Calculated properties

PET-OMat-S (machine-learned potential) predicts that Co2Sn3Pb (Pn-3m) has a Voigt–Reuss–Hill shear modulus of 27.55 GPa, a Hill-averaged Young's modulus of 73.97 GPa, a stiffness matrix element C11 of 135.2 GPa, a stiffness matrix element C12 of 49.76 GPa, a stiffness matrix element C44 of 20.39 GPa and a VRH Poisson's ratio of 0.342. PET-OMat-S (machine-learned potential) predicts that LuCo5 (P6/mmm) has a Voigt–Reuss–Hill shear modulus of 55.22 GPa, a Hill-averaged Young's modulus of 145.0 GPa, a stiffness matrix element C11 of 196.3 GPa, a stiffness matrix element C12 of 92.37 GPa, a stiffness matrix element C13 of 85.68 GPa and a stiffness matrix element C33 of 245.1 GPa. DFT-PBEsol gives Ta4Al23 (P6_3/mmc) a Voigt–Reuss–Hill shear modulus of 59.37 GPa, a Hill-averaged Young's modulus of 149.6 GPa, a stiffness matrix element C11 of 196.5 GPa, a stiffness matrix element C12 of 57.33 GPa, a stiffness matrix element C13 of 55.08 GPa and a stiffness matrix element C33 of 208.0 GPa. EAM (force field) predicts that Fe2Ni3Pd4 (C2/m) has a Voigt–Reuss–Hill shear modulus of 46.83 GPa, a Hill-averaged Young's modulus of 128.1 GPa, a VRH Poisson's ratio of 0.368, a polycrystalline longitudinal elastic wave velocity vl of 4.706 km/s, a polycrystalline shear wave velocity of 2.152 km/s and a Debye temperature from elastic constants of 306.9 K. PET-OMat-S (machine-learned potential) gives HfZr3Pt4Pd8 (I4/mmm) a Voigt–Reuss–Hill shear modulus of 84.87 GPa, a Hill-averaged Young's modulus of 220.8 GPa, a stiffness matrix element C11 of 272.5 GPa, a stiffness matrix element C12 of 152.6 GPa, a stiffness matrix element C13 of 137.9 GPa and a stiffness matrix element C33 of 265.1 GPa. PET-OMat-S (machine-learned potential) gives V2Mn2FeAl (Cmcm) a Voigt–Reuss–Hill shear modulus of 85.36 GPa, a Hill-averaged Young's modulus of 218.3 GPa, a VRH Poisson's ratio of 0.279, a polycrystalline longitudinal elastic wave velocity vl of 6.520 km/s, a polycrystalline shear wave velocity of 3.612 km/s and a Debye temperature from elastic constants of 516.7 K. DFT-r2SCAN predicts that Li2MgZrSeS3 (Pm) has a Voigt–Reuss–Hill shear modulus of 35.20 GPa, a Hill-averaged Young's modulus of 86.90 GPa, a VRH Poisson's ratio of 0.234, a polycrystalline longitudinal elastic wave velocity vl of 5.471 km/s and a polycrystalline shear wave velocity of 3.223 km/s. MACE-MPA-0 (machine-learned potential) gives NpS2 (P4/nmm) a Voigt–Reuss–Hill shear modulus of 42.36 GPa, a Hill-averaged Young's modulus of 109.2 GPa, a stiffness matrix element C11 of 140.7 GPa, a stiffness matrix element C12 of 50.72 GPa, a stiffness matrix element C13 of 60.46 GPa and a stiffness matrix element C33 of 155.7 GPa. SevenNet-0 (machine-learned potential) gives Y3Pt2Hg3 (P-62m) a Voigt–Reuss–Hill shear modulus of 20.55 GPa, a Hill-averaged Young's modulus of 56.65 GPa, a stiffness matrix element C11 of 111.4 GPa, a stiffness matrix element C12 of 74.33 GPa, a stiffness matrix element C13 of 61.66 GPa and a stiffness matrix element C33 of 90.53 GPa. SevenNet-l3i5 (machine-learned potential) gives Cd2HgSSe2 (Cmc2_1) a Voigt–Reuss–Hill shear modulus of 13.71 GPa, a Hill-averaged Young's modulus of 37.55 GPa, a VRH Poisson's ratio of 0.369, a polycrystalline longitudinal elastic wave velocity vl of 3.353 km/s, a polycrystalline shear wave velocity of 1.527 km/s and a Debye temperature from elastic constants of 166.9 K. SevenNet-l3i5 (machine-learned potential) predicts that Ba2CdO3 (I4/mmm) has a Voigt–Reuss–Hill shear modulus of 28.29 GPa, a Hill-averaged Young's modulus of 71.10 GPa, a stiffness matrix element C11 of 100.2 GPa, a stiffness matrix element C12 of 38.18 GPa, a stiffness matrix element C13 of 27.83 GPa and a stiffness matrix element C33 of 63.98 GPa. PET-OMAD-S (machine-learned potential) gives CaPtGa6 (P4/mmm) a Voigt–Reuss–Hill shear modulus of 19.48 GPa, a Hill-averaged Young's modulus of 53.62 GPa, a stiffness matrix element C11 of 91.36 GPa, a stiffness matrix element C12 of 52.92 GPa, a stiffness matrix element C13 of 66.80 GPa and a stiffness matrix element C33 of 99.27 GPa. PET-OMat-S (machine-learned potential) gives Ta7Ir (Im-3m) a Voigt–Reuss–Hill shear modulus of 62.14 GPa, a Hill-averaged Young's modulus of 169.9 GPa, a stiffness matrix element C11 of 306.7 GPa, a stiffness matrix element C12 of 167.0 GPa, a stiffness matrix element C44 of 57.47 GPa and a VRH Poisson's ratio of 0.367. r²SCAN+D3(BJ) predicts that KCl2 (C2/m) has a Voigt–Reuss–Hill shear modulus of 6.91 GPa, a Hill-averaged Young's modulus of 18.05 GPa, a VRH Poisson's ratio of 0.306, a polycrystalline longitudinal elastic wave velocity vl of 3.548 km/s and a polycrystalline shear wave velocity of 1.877 km/s. PET-OMat-S (machine-learned potential) gives Mg2AgGaTe3Se (Cc) a Voigt–Reuss–Hill shear modulus of 14.26 GPa, a Hill-averaged Young's modulus of 38.05 GPa, a highest Γ-point phonon frequency of the simulation cell of 267.4 cm^-1, an energy difference ΔE with respect to the Cm arrangement having 67% dissimilar-atom pairs of 15.17 meV per atom, a VRH Poisson's ratio of 0.334 and a polycrystalline longitudinal elastic wave velocity vl of 3.547 km/s. PET-OMat-S (machine-learned potential) predicts that NaLaIn2I6 (R3) has a Voigt–Reuss–Hill shear modulus of 3.10 GPa, a Hill-averaged Young's modulus of 8.49 GPa, a stiffness matrix element C11 of 15.46 GPa, a stiffness matrix element C12 of 11.17 GPa, a stiffness matrix element C13 of 8.28 GPa and a stiffness matrix element C33 of 13.20 GPa. PET-OMat-S (machine-learned potential) predicts that HfFe2Al (Pm-3m) has a Voigt–Reuss–Hill shear modulus of 82.47 GPa, a Hill-averaged Young's modulus of 209.8 GPa, a highest Γ-point phonon frequency of the simulation cell of 324.1 cm^-1, an E − E(Fm-3m ordering) of 40.80 meV per atom, a VRH Poisson's ratio of 0.272 and a polycrystalline longitudinal elastic wave velocity vl of 5.230 km/s. DFT-r2SCAN gives BiSF (P4/nmm) (lattice fixed to that of YSF) a Voigt–Reuss–Hill shear modulus of 59.73 GPa, a Hill-averaged Young's modulus of 159.0 GPa, a stiffness matrix element C11 of 226.6 GPa, a stiffness matrix element C12 of 124.0 GPa and a stiffness matrix element C13 of 118.8 GPa. DFT (LDA) predicts that silicon monoarsenide (SiAs) (R3m) (lattice fixed to that of SiP) has a Voigt–Reuss–Hill shear modulus of 40.70 GPa, a Hill-averaged Young's modulus of 101.3 GPa, a stiffness matrix element C11 of 194.6 GPa, a stiffness matrix element C12 of 54.96 GPa, a stiffness matrix element C13 of 29.05 GPa and a stiffness matrix element C33 of 67.33 GPa. PET-OMat-S (machine-learned potential) gives LaNi4In (Cmmm) a Voigt–Reuss–Hill shear modulus of 50.04 GPa, a Hill-averaged Young's modulus of 131.4 GPa, a VRH Poisson's ratio of 0.313, a polycrystalline longitudinal elastic wave velocity vl of 4.678 km/s, a polycrystalline shear wave velocity of 2.441 km/s and a Debye temperature from elastic constants of 322.0 K. DFT-PBEsol gives titanium orthosilicate (TiSiO4) (F-43m) a Voigt–Reuss–Hill shear modulus of 25.95 GPa, a Hill-averaged Young's modulus of 72.47 GPa, a stiffness matrix element C11 of 139.4 GPa, a stiffness matrix element C12 of 105.1 GPa and a stiffness matrix element C44 of 34.20 GPa. MACE-MPA-0 (machine-learned potential) predicts that YCoGe (P6_3/mmc) has a Voigt–Reuss–Hill shear modulus of 41.85 GPa, a Hill-averaged Young's modulus of 108.7 GPa, a stiffness matrix element C11 of 172.5 GPa, a stiffness matrix element C12 of 78.00 GPa, a stiffness matrix element C13 of 74.28 GPa and a stiffness matrix element C33 of 83.13 GPa. PET-MAD-S 1.6 (machine-learned potential) predicts that AgCd2InSe4 (Cm) has a Voigt–Reuss–Hill shear modulus of 12.53 GPa, a Hill-averaged Young's modulus of 34.34 GPa, a VRH Poisson's ratio of 0.371, a polycrystalline longitudinal elastic wave velocity vl of 3.307 km/s, a polycrystalline shear wave velocity of 1.499 km/s and a Debye temperature from elastic constants of 164.9 K. PET-OMat-S (machine-learned potential) predicts that CoNi2Sn (P4/mmm) has a Voigt–Reuss–Hill shear modulus of 75.02 GPa, a Hill-averaged Young's modulus of 194.5 GPa, a stiffness matrix element C11 of 224.3 GPa, a stiffness matrix element C12 of 135.0 GPa, a stiffness matrix element C13 of 118.7 GPa and a stiffness matrix element C33 of 237.8 GPa.